DFT results

Within r2SCAN meta-GGA, the Mg2O8Te3 (100) surface in #15 (outermost layer O, subsurface Te, from the bulk band edges) is found to have an ionization potential of 6.2 eV.
Within r2SCAN meta-GGA, the perovskite-type BRh3Tm (110) surface (outermost layer half a plane of Rh, subsurface TmRhB) is found to have an E_vac − EF of 4.1 eV.
Cs-site Ba in Cs2H12N6Sn in #147 (equilibrated with the crystal's decomposition phases) was studied in r2SCAN+rVV10 with HSE06 band edges, where its defect formation enthalpy with the Fermi energy at midgap equals -0.20 eV.
Within HSE06 hybrid DFT, the Sb–vacancy pair in Si is found to have an E_bind (Fermi energy at the valence band edge, positive if bound) of 0.67 eV, an E_bind (Fermi energy at mid-gap, positive if bound) of 1.29 eV and an E_bind (neutral defects, positive if bound) of 1.86 eV.
Within r2SCAN meta-GGA, the Eu2Ge (100) surface in #62 (outermost layer Eu, subsurface Eu and 2 Ge) is found to have an outward relaxation of surface Eu atoms relative to the slab center of -0.29 angstrom.
the AsBi3S6 (001) surface in #11 (outermost layer S, subsurface Bi, from the bulk band edges) was studied in r2SCAN+rVV10, where its ionization potential equals 5.5 eV.
Within HSE06 hybrid DFT, a vacant Al site in AlGaTe2 in #187 is found to have a (0/-) level relative to the valence band maximum of 0.05 eV and a (0/-) level's depth below the conduction band minimum of 1.14 eV.
the Cu2S3Ti (100) surface in #12 (outermost layer Cu, subsurface S, from the bulk band edges) was studied in r2SCAN meta-GGA, where its E_vac − E_CBM equals 4.4 eV.
Within r2SCAN meta-GGA, HfN5Ti5 in #12 is found to have a formation energy per atom of -1.8 eV/atom.
Within r2SCAN meta-GGA, the (10-11) surface of GdScO3 in P63/mmc (ending in half a plane of Gd over 2 O) is found to have an offset of the empty surface band minimum below the bulk CBM of 0.34 eV and a direction-averaged surface stress (tensile positive) of 0.7 N/m.
A complex of Zr-site Al and Zr-site Al in monoclinic O2Zr was studied in HSE06 hybrid DFT (remark: the host may rearrange around Al_Zr–Al_Zr(+1); a lower state of Al_Zr–Al_Zr(+1) may be missing; the host may rearrange around Al_Zr(+1)), where its E_bind ((Al_Zr-Al_Zr)^• formed from Al_Zr^× + Al_Zr^•, positive if bound) equals 2.40 eV.
Within r2SCAN meta-GGA, the NiAs-type BiRh (10-10) surface (outermost layer Bi, subsurface 2 Rh) is found to have a direction-averaged surface stress (tensile positive) of 0.1 N/m.